| Compound | Space group | Method | Formation energy [eV per atom] |
|---|---|---|---|
| Sr2BiCoO6 | P-1 | r2SCAN | -1.9 |
| Zr5ZnGa2 intermetallic | Cmcm | r2SCAN | -0.4 |
| thallium chromium chloride (TlCrCl3) | I4/mcm | r²SCAN+U | -1.3 |
| scandium magnesium iron silicide (Sc3MgFe2Si4) | Cm | r2SCAN | -0.6 |
| sodium titanium hydride (NaTiH4) | P-6 | r2SCAN | -0.3 |
| chromium ruthenium fluoride (CrRuF7) | P-1 | r²SCAN+U | -2.4 |
| ZrTeSe | P3m1 | r²SCAN+D4 | -1.3 |
| potassium niobium oxide (K3NbO4) | I-43m | PBE | -2.1 |
| ThNH | Pnma | r²SCANh | -1.5 |
| Hg4Se3S | Pm | optB86b-vdW | -0.1 |
| YMnIr intermetallic | Imma | r2SCAN | -0.7 |
| Te2Cl | C2/m | HSEsol | -0.2 |